[HSE06 ΔSCF on r²SCAN+rVV10 geometries] (101) face of alpha-cristobalite SiO₂ carrying 4.9 hydroxyls per square nanometre as single silanols, C atom (in C12H31AlN3; bonded to 2 H, N and C; C-N 1.51 Å, C-C 1.51 Å; one of 2 alike) of reacted Al(NEt2)3 (turned into C12H31AlN3 (with H from the slab, on O)), coverage 0.61 per nm² (remark: not checked against measurements; other products may be lower): core-level C 1s binding-energy shift (relative to C bonded to 2 H, N and C in gaseous Al(NEt2)3) = 0.81 eV
[r²SCAN ΔSCF on HSE06 geometries] model 2 of the polar SiO₂/4H-SiC interfaces, C atom (bonded to 1 C at 1.69 Å and 4 Si at 1.78 to 1.88 Å; 1.7 Å from the defect's centre; 1.7 Å into the 4H-SiC from the interface at the Si face (0001) of 4H-SiC) at a C dangling bond (backed by three Si, a C adatom over a second-layer C) (charge +1; at the interface at the Si face (0001) of 4H-SiC) in a stack (remark: atoms' shifts narrowly missed their lab check; one small model of the interface): C 1s binding energy minus its average over interior sites of the 4H-SiC without the defect = 0.90 eV
[r²SCAN ΔSCF on r²SCAN+rVV10 geometries] Mo(110) with half a monolayer of O adsorbed at three-fold hollows in a (2×1) pattern, C atom (bonded to 2 H, C and Ga; one of 3 alike) of intact adsorbed GaEt3, coverage 0.89 per nm² (remark: not checked against measurements; at best metastable, as a reacted form is lower): core-level C 1s binding-energy shift (relative to C bonded to 2 H, C and Ga in gaseous GaEt3, after adding the adsorbate-free surface's work function) = -1.37 eV, initial-state part of the C 1s shift (relative to C bonded to 2 H, C and Ga in gaseous GaEt3, after adding the adsorbate-free surface's work function) = 0.36 eV, final-state (screening) part of the C 1s shift (relative to C bonded to 2 H, C and Ga in gaseous GaEt3, after adding the adsorbate-free surface's work function) = -1.73 eV
[PBEsol ΔSCF on r²SCAN+rVV10 geometries] a-HfO₂ functionalized with OH at 6.7 groups/nm², C atom (bonded to 3 H and C; one of 3 alike) of intact adsorbed tBuCOOH, coverage 0.84 per nm² (remark: not checked against measurements; one small patch, and a learned potential made the glass; at best metastable, as a reacted form is lower): core-level C 1s binding-energy shift (relative to C bonded to 3 H and C in gaseous tBuCOOH) = -1.15 eV
[r²SCAN ΔSCF on r²SCAN+rVV10 geometries] Si(111) surface with each outermost Si atom capped by one H atom, C atom (in C2H5O2; bonded to 3 H and C) of reacted acetic acid (turned into C2H5O2 (with H from the slab, on Si)), coverage 0.87 per nm² (remark: not checked against measurements; other products may be lower): ΔBE(C 1s) vs. C bonded to 3 H and C in AcOH(g) = -1.53 eV, initial-state contribution to the C 1s core-level shift relative to C bonded to 3 H and C in gas-phase AcOH = -0.14 eV, relaxation contribution to the C 1s chemical shift, referenced to carbon bonded to 3 H and one C in the free AcOH molecule = -1.39 eV
[r²SCAN ΔSCF on r²SCAN+rVV10 geometries] Ru(0001), with a quarter layer of O in hcp hollows (2×2), C atom (in C5CrO5; bonded to O and Cr, and to 3 Ru of the surface; one of 2 alike) of reacted Cr(CO)6 (split into C5CrO5 (on Ru) and CO (on Ru)), coverage 0.99 per nm² (remark: not checked against measurements; other products may be lower): C 1s BE shift (adsorbate-free surface WF added, ref. C bound to O and Cr in Cr(CO)₆ gas) = -3.05 eV, initial-state part of the C 1s shift (relative to C bonded to O and Cr in gaseous Cr(CO)6, after adding the adsorbate-free surface's work function) = 0.18 eV, final-state (screening) part of the C 1s shift (relative to C bonded to O and Cr in gaseous Cr(CO)6, after adding the adsorbate-free surface's work function) = -3.23 eV
[HSE06 ΔSCF on r²SCAN geometries] 4H-SiC (P6₃mc, no. 186), aluminum–vacancy complex (Al_Si–Va_C), 4H polytype, charge +1, on the C site with 4 Si at 1.89 Å and the Si site with 4 C at 1.88 to 1.89 Å, atom: C with 3 Si at 1.84 to 1.88 Å and 1 Al at 1.93 Å, 1.9 Å from the defect (remark: such values missed their lab check): C 1s binding energy shift with respect to the corresponding site in the pristine bulk = -0.16 eV, C 1s core-level binding energy shift relative to the average over C sites in the perfect crystal = -0.19 eV
[PBEsol ΔSCF on r²SCAN+rVV10 geometries] bare Rh(111) slab, C atom (bonded to F, and to 3 Rh of the surface) of intact adsorbed CF, coverage 1.01 per nm² (remark: not checked against measurements): C 1s binding energy shift relative to C bonded to 4 H in gas-phase CH₄, with the work function of the adsorbate-free surface added = 0.08 eV
[HSE06 ΔSCF on r²SCAN+rVV10 geometries] bare α-Al2O3(0001), C atom (bonded to H and 2 C, and to Al of the surface) of intact adsorbed pyrrole, coverage 0.73 per nm² (remark: not checked against measurements): core-level C 1s binding-energy shift (relative to C bonded to H and 2 C in gaseous pyrrole) = 0.40 eV
[RPBE ΔSCF on r²SCAN+rVV10 geometries] bare W(110), C atom (in C3H9Si; bonded to 3 H and Si) of the adsorbed product of the step SiMe3(NMe2) → SiMe3* + NMe2*, coverage 0.88 per nm² (remark: not checked against measurements; the product may have lower forms): C 1s core-electron binding energy shift (ΔCEBE) from C with 3 H and one Si as bonded neighbours in an isolated DMATMS molecule, adsorbate-free work function added = -1.09 eV
[HSE06 ΔSCF on r²SCAN+rVV10 geometries] Ge(100)-(2×1), with one OH and one H on each dimer, and every OH on the same side of the row, C atom (in C9H24HfN3; bonded to 3 H and N; one of 3 alike) of the adsorbed product of the step O-H* + Hf(NEtMe)4 → O-Hf(NEtMe)3* + HNEtMe, coverage 0.78 per nm² (remark: not checked against measurements; the product may have lower forms): XPS chemical shift of C 1s referenced to C bonded to 3 H and one N in TEMAHf vapor = -0.29 eV
[RPBE ΔSCF on r²SCAN+rVV10 geometries] clean (010) face of orthorhombic NiSi (Pnma, shortest axis b), C atom (bonded to H, 2 C and Mg; one of 5 alike) of intact adsorbed MgCp2, coverage 0.89 per nm² (remark: not checked against measurements; the thin slab distorts; the surface is metastable, as it has a lower form; partly dissociated, with a bond stretched by over 18%; at best metastable, as a reacted form is lower; a charge-transfer final state, so the main line may lie higher): core-level C 1s binding-energy shift (relative to C bonded to H, 2 C and Mg in gaseous MgCp2, after adding the adsorbate-free surface's work function) = -1.00 eV